DFT results

Crystal & Space group & System & Method & Remark & Result \\
\hline
rhombohedral InAl₃AsSb₃ & R3m & - & DFT-HSE06 & without LO-TO splitting & top optical phonon 356 cm⁻¹ \\
orthorhombic Ti₂Pd₂LiAg & Amm2 & - & DFT (LDA) & - & energy of formation -0.34 eV per atom \\
trigonal Ta₂WNb₂C₅ & P3m1 & - & WC & - & density of states within about 0.2 eV of the Fermi level 0.664 states/eV per atom \\
Zr2O & Pnnm & - & optB86b-vdW & - & density of states within about 0.2 eV of the Fermi level 0.468 states/eV per atom \\
BaGeS2 & Pm & - & WC & - & energy of formation -1.25 eV per atom \\
orthorhombic SiGe & Imm2 & P = 2 GPa & PBEsol on HSE06 bands with spin–orbit coupling & doubtful & electron mobility at 300 K (mean over directions) 4663 cm²/(V s); hole mobility at 300 K (mean over directions) 1798 cm²/(V s) \\
GeSiN2O & Cm & - & DFT-HSE06 & - & calculated smallest direct gap 5.619 eV \\
orthorhombic Sc₂Co₅NiB₄ & Cmmm & - & DFT-PBEsol & - & transverse speed of sound in a polycrystal 4.629 km/s; elastic Debye temperature 711.1 K \\
trigonal RbCdLaF₆ & P312 & - & DFT-r2SCAN & doubtful: two programs disagree under PBEsol & lattice constant c 5.627 Å \\
tetragonal Li₂BaTe₂ & I4/mmm & - & PBEsol+D3(BJ) & doubtful & mean electron mass 0.32 electron masses \\
K2NaLiTeSe & I212121 & - & PET-MAD-S 1.6 (machine-learned potential) & - & lowest optical phonon at the zone centre (negative if imaginary) 56.51 cm⁻¹ \\
rhombohedral Ti₂PdTe₃Se₃ & R3 & using the PdPt₂Te₃Se₃ cell parameters & r2SCAN+rVV10 & without LO-TO splitting & top optical phonon 251 cm⁻¹ \\
Sr6Ca2N4Se & R3m & - & DFT-r2SCAN & - & mean electron mass 1.29 electron masses \\
Be3ZnS2Se2 & R3m & - & PET-OMAD-S (machine-learned potential) & - & volume 16.8 Å³ per atom \\
monoclinic HgZn₃S₂Se₂ & Pm & - & HISS & - & volume 22.5 Å³ per atom \\
MgCd4O5 & I-4 & -1.5% uniaxial strain along [001] & DFT-HSE06 & - & volume 15.3 Å³ per atom \\
tetragonal FeRh₂In & P4/mmm & P = 9 GPa & DFT-r2SCAN & - & change in volume -4.269 % \\
orthorhombic CuAgSn₈ & C222 & - & DFT-r2SCAN & without LO-TO splitting & top optical phonon 144 cm⁻¹ \\
cubic LiTiRuAs & F4̄3m & - & optPBE-vdW & without LO-TO splitting & top optical phonon 407 cm⁻¹ \\
RuPdSi & F-43m & - & PBEsol+SOC & - & density of states within about 0.2 eV of the Fermi level 0.684 states/eV per atom \\
monoclinic Zn₃CdSSe₂Te & Cm & - & DFT-r2SCAN & - & hole mass (harmonic mean over directions) 0.288 m_e; energy of mixing from Zn4SSe2Te and Cd4SSe2Te in the Cm structure 10.53 meV/atom \\
ZrTaN & P4/nmm & - & DFT-r2SCAN & - & volume 14.5 Å³ per atom \\
tetragonal Au₂In₂BiSb & P4̄m2 & +3% biaxial strain parallel to (001), zero out-of-plane strain & DFT-r2SCAN & - & density of states within about 0.2 eV of the Fermi level 0.372 states/eV per atom; energy relative to the unstrained cell 21.62 meV/atom; mean in-plane stress, positive in tension 4.132 GPa \\
tetragonal Sr₂CuZnN & P4/mmm & - & DFT-PBEsol & - & elastic constant C33 162.9 GPa; elastic constant C44 26.86 GPa; Drude plasma energy (mean over directions) 4.272 eV; Drude plasma energy (in the basal plane) 3.651 eV; Drude plasma energy (along c) 5.299 eV; resistivity times mean free path, ρλ (mean over directions) 12.84 10⁻¹⁶ Ω m² \\